Relaxed structures from a DFT study of interstitial H near the interface of GeO2 on Ge(110)

They can include metastable forms and reference structures, such as a clean host or a free molecule. Learned potentials proposed many of the starting structures, and made any amorphous part.

A periodic cell (Ge127H5O71, net moment 1 μB), relaxed in HSE06:
203
Lattice="11.3532 0 0 0 12.0419 0 -0.2367 0.3268 27.2834" pbc="T T T"
O 5.64 7.975 0.033
Ge 2.78 2.109 0.681
Ge 8.484 6.125 0.737
Ge 1.347 0.137 0.843
Ge 2.623 6.175 0.773
Ge 2.667 10.074 0.828
Ge 8.397 10.128 0.791
Ge 7.078 0.128 0.921
Ge 7.255 3.988 0.874
Ge 1.333 4.074 0.875
Ge 8.648 1.958 0.963
Ge 1.192 8.142 1.053
Ge 7.083 8.11 1.09
Ge 4.241 2.125 2.698
Ge 4.237 6.113 2.729
Ge 5.575 0.081 2.83
Ge 5.704 4.101 2.803
Ge 9.898 6.091 2.793
Ge 4.178 10.099 2.833
Ge 9.838 10.162 2.801
Ge 0.006 0.06 2.9
Ge 0 4.114 2.926
Ge 9.994 2.088 2.956
Ge 11.219 8.144 3.047
Ge 5.652 8.115 3.069
Ge 7.002 0.115 4.831
Ge 2.82 2.106 4.751
Ge 8.495 6.031 4.811
Ge 2.821 6.1 4.786
Ge 8.477 10.218 4.822
Ge 1.414 0.083 4.884
Ge 8.464 2.094 4.87
Ge 1.41 4.107 4.9
Ge 7.028 4.084 4.859
Ge 1.388 8.103 4.939
Ge 2.793 10.113 4.857
Ge 7.233 8.117 5.18
H 8.188 8.102 6.553
Ge 5.619 0.098 6.847
Ge 4.201 2.101 6.803
Ge 4.191 6.094 6.836
Ge 9.89 6.085 6.849
Ge 9.893 10.142 6.828
Ge -0.03 0.097 6.871
Ge 9.899 2.097 6.862
Ge -0.028 4.1 6.892
Ge 5.629 4.103 6.867
Ge 11.286 8.109 6.897
Ge 4.19 10.136 6.864
Ge 5.555 8.114 6.997
Ge 2.781 2.1 8.821
Ge 8.463 10.108 8.837
Ge 7.066 12.131 8.821
Ge 8.48 2.101 8.854
Ge 1.372 4.109 8.9
Ge 7.061 4.103 8.863
Ge 2.784 6.113 8.856
Ge 8.475 6.113 8.881
Ge 1.35 8.102 8.891
Ge 2.763 10.118 8.86
Ge 1.362 12.138 8.88
Ge 7.032 8.101 8.966
Ge 4.215 2.092 10.802
Ge 5.618 4.103 10.838
Ge 4.232 10.099 10.819
Ge 9.882 10.095 10.84
Ge 5.622 12.12 10.787
Ge 9.9 2.129 10.852
Ge -0.051 4.135 10.904
Ge 4.202 6.102 10.872
Ge 9.845 6.123 10.946
Ge -0.038 8.112 10.912
Ge -0.075 12.126 10.873
Ge 5.635 8.1 11.001
Ge 7.153 12.125 12.681
Ge 2.775 2.068 12.784
Ge 8.449 2.134 12.81
Ge 2.895 10.146 12.841
Ge 8.488 10.076 12.848
Ge 1.402 12.083 12.825
Ge 1.355 4.077 12.917
Ge 6.936 4.101 12.893
Ge 2.79 6.098 12.886
Ge 1.445 8.14 12.882
Ge 8.368 6.11 12.968
Ge 6.979 8.147 13.095
Ge 5.862 0.255 14.686
Ge 9.849 1.942 14.802
Ge 4.189 2.028 14.773
Ge -0.042 8.064 14.823
Ge 9.894 10.039 14.836
Ge 4.349 10.374 14.839
Ge -0.058 12.015 14.781
Ge 11.188 4.001 14.874
Ge 5.433 4.138 14.882
Ge 9.895 6.076 14.904
Ge 4.133 6.238 14.957
Ge 5.509 8.257 15.186
O 7.021 0.35 16.072
O 3.104 1.623 16.125
O 6.712 3.965 16.102
H 8.997 10.034 16.076
O 3.134 10.698 16.077
O 3.002 6.218 16.327
O 0.782 11.974 16.343
O 0.823 4.056 16.353
O 0.798 8.106 16.389
O 9.071 6.333 16.469
Ge 8.454 1.219 16.666
Ge 2.466 12.16 16.74
O 6.129 8.184 16.86
H 6.324 11.443 17.21
Ge 2.022 7.285 17.289
O 5.622 10.908 17.629
O 9.218 12.061 17.737
O 11.11 1.925 17.764
Ge 6.898 3.694 17.81
O 7.993 2.363 17.91
Ge 0.234 3.575 17.922
Ge 9.135 5.816 18.129
O 2.918 8.539 18.081
Ge 6.099 9.348 18.193
O 2.717 0.231 18.449
O 10.254 4.542 18.45
O 7.563 5.136 18.512
O 1.302 6.314 18.542
O 5.429 3.198 18.602
Ge 10.409 0.71 18.812
O 7.717 9.292 18.848
O 1.517 3.602 19.083
O 9.476 7.13 19.23
O 0.145 11.526 19.393
O 3.811 5.267 19.47
Ge 2.074 5.159 19.606
O 5.081 9.062 19.579
Ge 3.372 8.874 19.729
Ge 1.826 11.71 19.831
Ge 4.788 3.94 20.039
Ge 8.267 8.122 20.007
O 9.862 1.628 20.171
O 6.939 7.082 20.427
O 2.46 10.197 20.386
O 3.134 7.617 20.898
O 3.679 3.038 21.007
O 6.147 4.372 21.029
O 1.955 0.812 21.133
O 1.499 5.425 21.222
O 7.512 0.732 21.359
O 8.774 8.947 21.464
Ge 6.681 5.897 21.646
O 4.678 0.475 21.67
Ge 9.002 1.576 21.656
Ge 3.341 1.566 21.856
Ge 1.975 6.915 21.976
O 8.712 3.215 22.09
O 0.565 7.912 22.188
O 6.302 10.376 22.201
Ge 6.232 12.12 22.335
O 5.359 6.529 22.601
O 8.081 5.723 22.683
Ge 7.731 9.527 22.754
O 10.029 0.964 22.916
O 0.032 10.54 23.03
O 2.898 1.881 23.512
Ge 8.636 4.256 23.462
O 2.673 6.489 23.517
Ge 0.261 8.918 23.569
O 8.564 10.746 23.645
Ge 10.115 11.5 23.746
O 7.237 8.277 23.839
O 6.375 0.711 23.956
Ge 5.772 7.366 24.057
O 10.198 4.512 24.193
O 4.566 3.913 24.364
O 10.167 8.389 24.428
O 7.442 3.743 24.633
O 4.481 8.405 24.628
O 1.589 8.748 24.715
Ge 3.074 3.09 24.758
O 1.756 4.245 24.805
Ge 2.049 7.065 25.026
H 3.982 12.227 25.022
O 0.191 2.136 25.172
Ge 5.963 4.456 25.243
Ge 0.08 3.887 25.251
O 6.14 6.186 25.273
Ge 5.454 12.161 25.333
O 10.46 11.65 25.436
O 0.456 6.4 25.483
O 5.997 10.511 25.666
Ge 10.46 7.47 25.888
Ge 4.776 9.338 26.083
O 3.244 2.313 26.318
Ge 10.857 1.043 26.363
O 9.085 6.575 26.436
O 3.077 6.758 26.396
O 3.385 10.242 26.609
O 5.925 0.982 26.767
O 9.352 1.845 26.799
H 9.019 10.399 26.819
O 5.765 4.058 26.916
O -0.218 4.245 26.947
O 10.957 8.554 27.159

A periodic cell (Ge127H5O71, charge -1), relaxed in HSE06:
203
Lattice="11.3532 0 0 0 12.0419 0 -0.2367 0.3268 27.2834" pbc="T T T"
Ge 2.758 2.111 0.696
Ge 1.333 0.131 0.844
Ge 2.615 6.173 0.775
Ge 8.442 6.165 0.754
Ge 2.665 10.078 0.827
Ge 8.361 10.088 0.809
Ge 7.079 0.117 0.932
Ge 7.251 4.003 0.885
Ge 1.317 4.082 0.877
Ge 8.632 1.962 0.965
Ge 1.186 8.145 1.047
Ge 6.982 8.108 1.154
Ge 4.245 2.123 2.696
Ge 4.261 6.173 2.697
Ge 5.552 0.061 2.823
Ge 5.681 4.12 2.797
Ge 9.882 6.094 2.798
Ge 4.205 10.037 2.801
Ge 9.824 10.15 2.806
Ge -0.008 0.052 2.902
Ge -0.013 4.118 2.93
Ge 9.989 2.085 2.953
Ge 11.219 8.139 3.05
Ge 5.711 8.105 3.248
Ge 2.819 2.107 4.742
Ge 7 0.112 4.815
Ge 7.027 4.088 4.844
Ge 8.505 6.023 4.829
Ge 2.836 6.1 4.754
Ge 2.808 10.113 4.822
Ge 8.481 10.225 4.836
Ge 1.419 0.077 4.877
Ge 8.456 2.093 4.864
Ge 1.416 4.112 4.895
Ge 1.403 8.102 4.934
Ge 7.414 8.117 5.433
H 8.422 8.12 6.748
Ge 5.624 0.092 6.837
Ge 4.211 2.101 6.793
Ge 4.203 6.106 6.816
Ge 4.198 10.125 6.843
Ge 9.908 10.138 6.836
Ge -0.019 0.095 6.869
Ge 9.909 2.094 6.85
Ge -0.013 4.095 6.893
Ge 5.635 4.108 6.857
Ge 9.912 6.079 6.858
Ge -0.049 8.106 6.894
Ge 5.577 8.116 7.006
Ge 2.799 2.101 8.818
Ge 8.488 2.102 8.843
Ge 2.801 6.112 8.841
Ge 2.778 10.122 8.845
Ge 8.477 10.11 8.842
Ge 7.077 12.131 8.812
Ge 1.391 4.107 8.896
Ge 7.072 4.107 8.854
Ge 8.49 6.115 8.884
Ge 1.37 8.104 8.883
Ge 1.378 12.143 8.872
Ge 7.049 8.104 8.978
Ge 4.231 2.093 10.799
Ge 9.911 2.131 10.842
Ge 5.631 4.105 10.831
Ge 4.244 10.1 10.809
Ge 9.896 10.102 10.84
Ge 5.634 12.12 10.78
Ge -0.036 4.134 10.898
Ge 4.214 6.103 10.864
Ge 9.856 6.12 10.945
Ge -0.028 8.113 10.899
Ge -0.061 12.13 10.864
Ge 5.649 8.101 11.005
Ge 7.165 12.125 12.674
Ge 2.788 2.071 12.78
Ge 8.459 2.134 12.8
Ge 2.897 10.15 12.826
Ge 8.5 10.076 12.847
Ge 1.41 12.091 12.819
Ge 1.365 4.077 12.913
Ge 6.948 4.104 12.886
Ge 2.8 6.099 12.879
Ge 1.451 8.139 12.87
Ge 8.379 6.113 12.967
Ge 6.988 8.15 13.098
Ge 5.868 0.253 14.675
Ge 9.854 1.941 14.795
Ge 4.201 2.03 14.768
Ge -0.032 8.064 14.812
Ge 9.905 10.04 14.834
Ge 4.349 10.376 14.821
Ge -0.047 12.017 14.775
Ge 11.194 4.002 14.868
Ge 5.443 4.143 14.872
Ge 9.9 6.077 14.902
Ge 4.144 6.244 14.95
Ge 5.519 8.266 15.181
O 7.024 0.339 16.068
O 3.124 1.628 16.129
O 6.718 3.973 16.101
H 9.019 10.032 16.081
O 3.158 10.702 16.086
O 3.021 6.221 16.331
O 0.797 11.98 16.338
O 0.827 4.054 16.353
O 0.809 8.107 16.38
O 9.083 6.336 16.474
Ge 8.455 1.215 16.658
Ge 2.481 12.164 16.737
O 6.127 8.21 16.862
H 6.323 11.454 17.217
Ge 2.029 7.286 17.282
O 5.634 10.94 17.683
O 9.22 12.058 17.733
O 11.112 1.924 17.767
Ge 6.899 3.691 17.806
O 7.987 2.355 17.905
Ge 0.237 3.574 17.919
Ge 9.139 5.814 18.132
O 2.911 8.545 18.082
Ge 6.098 9.362 18.203
O 2.719 0.237 18.448
O 10.259 4.54 18.455
O 7.569 5.13 18.513
O 1.304 6.313 18.53
O 5.426 3.202 18.598
Ge 10.406 0.709 18.811
O 7.717 9.289 18.855
O 1.522 3.603 19.079
O 9.474 7.127 19.237
O 0.145 11.525 19.389
O 3.809 5.27 19.473
Ge 2.072 5.163 19.602
O 5.076 9.057 19.583
Ge 3.367 8.876 19.73
Ge 1.826 11.715 19.828
Ge 4.785 3.939 20.037
Ge 8.262 8.117 20.013
O 9.852 1.621 20.169
O 6.933 7.075 20.423
O 2.461 10.203 20.385
O 3.112 7.617 20.893
O 3.675 3.037 21.003
O 6.144 4.369 21.026
O 1.947 0.818 21.129
O 1.481 5.43 21.211
O 7.496 0.734 21.353
O 8.764 8.944 21.469
Ge 6.672 5.895 21.648
O 4.666 0.474 21.669
Ge 8.989 1.572 21.655
Ge 3.332 1.569 21.861
Ge 1.95 6.919 21.974
O 8.704 3.213 22.081
O 0.54 7.916 22.179
O 6.291 10.376 22.191
Ge 6.22 12.119 22.336
O 5.343 6.526 22.591
O 8.076 5.719 22.676
Ge 7.715 9.524 22.756
O 10.015 0.958 22.912
O 0.009 10.536 23.033
O 2.881 1.886 23.511
Ge 8.621 4.249 23.459
O 2.646 6.483 23.509
Ge 0.234 8.912 23.571
O 8.543 10.751 23.641
O 7.218 8.265 23.824
Ge 10.096 11.5 23.755
O 6.362 0.718 23.951
Ge 5.747 7.363 24.054
O 10.181 4.501 24.187
O 4.548 3.907 24.368
O 10.14 8.388 24.427
O 7.418 3.731 24.613
O 4.458 8.409 24.603
O 1.57 8.739 24.703
Ge 3.055 3.088 24.768
O 1.735 4.242 24.797
Ge 2.018 7.054 25.023
H 3.974 12.255 25.025
O 0.172 2.131 25.17
Ge 5.948 4.448 25.247
Ge 0.061 3.881 25.255
O 6.128 6.177 25.256
Ge 5.445 12.167 25.336
O 10.437 11.653 25.441
O 0.419 6.396 25.463
O 5.974 10.51 25.63
Ge 10.431 7.471 25.894
Ge 4.756 9.337 26.067
O 3.222 2.313 26.325
Ge 10.838 1.047 26.375
O 9.057 6.584 26.448
O 3.052 6.741 26.381
O 3.366 10.244 26.589
O 5.931 0.976 26.767
O 9.332 1.857 26.792
H 8.986 10.367 26.838
O 5.764 4.054 26.918
O 11.116 4.241 26.946
O 10.951 8.56 27.148
O 5.399 8.275 27.258

A periodic cell (Ge127H5O71, charge -1), relaxed in HSE06:
203
Lattice="11.3532 0 0 0 12.0419 0 -0.2367 0.3268 27.2834" pbc="T T T"
Ge 2.763 2.11 0.704
Ge 8.473 6.131 0.754
Ge 2.606 6.168 0.772
Ge 2.652 10.079 0.811
Ge 8.401 10.115 0.808
Ge 1.324 0.134 0.853
Ge 7.082 0.117 0.924
Ge 7.252 3.991 0.881
Ge 1.309 4.077 0.89
Ge 8.641 1.956 0.967
Ge 7.048 8.108 1.013
Ge 1.18 8.141 1.052
Ge 4.257 2.122 2.7
Ge 4.223 6.108 2.715
Ge 5.583 0.07 2.835
Ge 5.709 4.107 2.813
Ge 9.861 6.104 2.839
Ge 4.159 10.104 2.809
Ge -0.019 0.048 2.914
Ge -0.026 4.124 2.941
Ge 9.802 10.145 2.854
Ge 9.984 2.086 2.964
Ge 5.619 8.118 2.951
Ge 11.212 8.142 3.054
Ge 2.84 2.106 4.747
Ge 7.013 0.091 4.844
Ge 2.824 6.103 4.789
Ge 1.426 0.091 4.871
Ge 8.455 2.092 4.878
Ge 1.427 4.099 4.885
Ge 7.04 4.106 4.872
Ge 8.449 6.111 4.872
Ge 1.383 8.104 4.948
Ge 7.014 8.117 4.944
Ge 2.793 10.113 4.854
Ge 8.431 10.137 4.883
Ge -0.016 0.099 6.85
Ge 4.205 2.103 6.815
Ge 4.186 6.098 6.85
Ge 5.62 0.095 6.854
Ge 9.908 2.097 6.86
Ge -0.012 4.097 6.866
Ge 5.631 4.11 6.874
Ge 9.909 6.076 6.875
Ge -0.059 8.108 6.921
Ge 5.551 8.118 6.89
Ge 4.182 10.136 6.871
Ge 9.909 10.148 6.856
H 8.337 8.103 7.057
Ge 7.424 8.109 8.438
Ge 7.057 0.116 8.843
Ge 2.775 2.103 8.831
Ge 8.485 2.109 8.857
Ge 1.371 4.119 8.895
Ge 7.052 4.093 8.884
Ge 8.547 6.024 8.933
Ge 2.801 6.11 8.885
Ge 1.372 8.104 8.9
Ge 2.781 10.124 8.886
Ge 8.534 10.216 8.889
Ge 1.364 12.132 8.877
Ge 4.217 2.093 10.813
Ge 5.598 4.117 10.849
Ge 5.831 8.084 10.799
Ge 4.295 10.022 10.816
Ge 5.601 12.104 10.801
Ge 9.908 2.134 10.858
Ge -0.034 4.132 10.918
Ge 4.253 6.17 10.882
Ge -0.027 8.113 10.917
Ge 9.904 10.11 10.9
Ge -0.059 12.136 10.885
Ge 9.863 6.115 11.006
Ge 7.159 12.122 12.677
Ge 2.783 2.072 12.798
Ge 8.448 2.133 12.809
Ge 2.917 10.14 12.816
Ge 1.424 12.083 12.828
Ge 1.372 4.083 12.93
Ge 6.944 4.107 12.889
Ge 2.817 6.102 12.883
Ge 1.461 8.137 12.882
Ge 8.474 10.058 12.879
Ge 8.352 6.134 12.997
Ge 6.922 8.15 13.05
Ge 5.862 0.245 14.679
Ge 9.854 1.936 14.796
Ge 4.207 2.032 14.778
Ge -0.032 8.062 14.818
Ge 9.902 10.036 14.849
Ge 4.35 10.362 14.824
Ge -0.047 12.01 14.775
Ge 11.182 4.003 14.87
Ge 5.442 4.149 14.877
Ge 9.892 6.08 14.912
Ge 4.152 6.257 14.96
Ge 5.543 8.269 15.197
O 7.018 0.332 16.075
O 3.126 1.633 16.14
O 6.721 3.986 16.107
H 9.035 10.03 16.11
O 3.16 10.706 16.089
O 3.027 6.217 16.343
O 0.797 11.985 16.34
O 0.814 4.064 16.357
O 0.812 8.106 16.387
O 9.093 6.333 16.496
Ge 8.452 1.207 16.655
Ge 2.482 12.166 16.737
O 6.12 8.225 16.896
H 6.312 11.471 17.235
Ge 2.036 7.288 17.286
O 5.637 10.967 17.731
O 9.215 12.057 17.739
O 11.112 1.926 17.771
Ge 6.906 3.691 17.806
O 7.994 2.355 17.902
Ge 0.238 3.575 17.923
O 2.916 8.547 18.09
Ge 9.147 5.81 18.151
Ge 6.097 9.382 18.227
O 2.713 0.235 18.452
O 10.274 4.545 18.49
O 7.579 5.121 18.532
O 1.313 6.32 18.543
O 5.433 3.195 18.599
Ge 10.403 0.711 18.81
O 7.717 9.306 18.885
O 1.536 3.599 19.07
O 9.476 7.128 19.256
O 0.136 11.525 19.396
O 3.82 5.269 19.481
Ge 2.081 5.159 19.598
O 5.074 9.073 19.609
Ge 3.365 8.88 19.738
Ge 1.818 11.712 19.827
Ge 4.792 3.932 20.036
Ge 8.262 8.12 20.024
O 9.857 1.627 20.173
O 6.933 7.076 20.43
O 2.447 10.2 20.393
O 3.116 7.622 20.905
O 3.681 3.034 21.008
O 6.152 4.355 21.029
O 1.94 0.816 21.13
O 1.494 5.416 21.212
O 7.498 0.734 21.347
O 8.762 8.936 21.491
Ge 6.675 5.886 21.642
O 4.659 0.468 21.675
Ge 8.991 1.571 21.653
Ge 3.326 1.566 21.856
Ge 1.956 6.907 21.971
O 8.706 3.208 22.095
O 0.537 7.892 22.185
O 6.293 10.383 22.203
Ge 6.22 12.127 22.33
O 5.338 6.509 22.582
O 8.072 5.718 22.684
Ge 7.71 9.523 22.769
O 10.01 0.948 22.913
O 0.002 10.521 23.027
O 2.87 1.881 23.509
Ge 8.623 4.251 23.466
O 2.65 6.473 23.511
Ge 0.231 8.898 23.566
O 8.543 10.737 23.67
O 7.199 8.266 23.836
Ge 10.097 11.49 23.752
O 6.366 0.745 23.94
Ge 5.731 7.355 24.039
O 10.185 4.509 24.193
O 4.555 3.882 24.369
O 10.141 8.368 24.429
O 7.429 3.737 24.634
O 4.432 8.41 24.563
O 1.563 8.733 24.707
Ge 3.053 3.078 24.767
O 1.743 4.242 24.805
Ge 2.029 7.052 25.021
H 3.971 12.29 25.019
O 0.175 2.137 25.168
Ge 5.946 4.445 25.246
O 6.104 6.174 25.25
Ge 0.067 3.887 25.256
Ge 5.444 12.194 25.318
O 10.461 11.649 25.436
O 0.437 6.385 25.474
O 5.962 10.529 25.579
Ge 10.443 7.454 25.892
Ge 4.75 9.354 26.01
O 3.214 2.309 26.33
Ge 10.847 1.046 26.367
O 9.081 6.55 26.449
O 3.059 6.75 26.388
O 3.376 10.251 26.589
O 5.931 0.976 26.765
O 9.338 1.846 26.794
O 5.759 4.058 26.921
H 9.055 10.418 26.857
O -0.233 4.235 26.95
O 5.445 8.272 27.154
O 10.949 8.546 27.151
